First-principles data

Within harmonic transition-state theory on rev-vdW-DF2, the reaction CH3CH2I* → CH3CHI* + H* on Ir(111) precovered with 1.9 (Cp) per nm² (1.61 nm² cell) (remark: this method missed its lab check on clean surfaces' barriers; the layer has a lower arrangement that the search missed; further bonds break past the saddle) is found to have a 200 °C forward rate constant, log10(k/s⁻¹) of 2.1, a 300 °C forward rate constant, log10(k/s⁻¹) of 3.8, a 400 °C forward rate constant, log10(k/s⁻¹) of 5.0 and a log10 of the reverse rate coefficient in s⁻¹ per surface site at 300 °C, for unit coverages of the reacting species of 2.4.